According to harmonic transition-state theory on RPBE//rev-vdW-DF2, SiBr* → Br* + Si* on Si-terminated tetragonal MoSi2(112) (remark: the surface itself rearranges) has a base-10 logarithm of the forward reaction rate constant in s⁻¹ at 200 °C of 9.5, a base-10 logarithm of the forward reaction rate constant in s⁻¹ at 300 °C of 10.0 and a base-10 logarithm of the forward reaction rate constant in s⁻¹ at 400 °C of 10.3.
At the harmonic transition-state theory on optB88-vdW//rev-vdW-DF2 level, CH3O* → CH3* + O* on Co(0001) (remark: the same calculation in rev-vdW-DF2 missed its lab check on barriers) shows a base-10 logarithm of the forward reaction rate constant in s⁻¹ at 200 °C of -0.7, a base-10 logarithm of the forward reaction rate constant in s⁻¹ at 300 °C of 1.8, a base-10 logarithm of the forward reaction rate constant in s⁻¹ at 400 °C of 3.5 and a log₁₀(k_−1/s⁻¹), reverse step, per site with θ = 1 for each reacting adsorbate, T = 300 °C of -2.3.
At the harmonic transition-state theory on r2SCAN+rVV10//rev-vdW-DF2 level, the reaction Si(CH3)2(N(C(CH3)(NCH3))(CH3))* → Me-amd* + Si(CH3)2* on Cu(111) (Me-amd: N,N'-dimethylacetamidinate) (remark: the same calculation in rev-vdW-DF2 missed its lab check on barriers) shows a base-10 logarithm of the forward reaction rate constant in s⁻¹ at 200 °C of 6.4, a base-10 logarithm of the forward reaction rate constant in s⁻¹ at 300 °C of 7.6, a base-10 logarithm of the forward reaction rate constant in s⁻¹ at 400 °C of 8.4 and a log₁₀(k_−1/s⁻¹), reverse step, per site with θ = 1 for each reacting adsorbate, T = 300 °C of 9.9.
According to harmonic transition-state theory on rev-vdW-DF2, CHCCHC(ads) → CCHCC(ads) + H(ads) on IrAl(110) with mixed Al/Ir termination (remark: this method missed its lab check on barriers; a much lower path may exist) has a base-10 logarithm of the forward reaction rate constant in s⁻¹ at 200 °C of 1.3, a base-10 logarithm of the forward reaction rate constant in s⁻¹ at 300 °C of 3.5, a base-10 logarithm of the forward reaction rate constant in s⁻¹ at 400 °C of 5.1 and a log₁₀(k_−1/s⁻¹), reverse step, per site with θ = 1 for each reacting adsorbate, T = 300 °C of 4.7.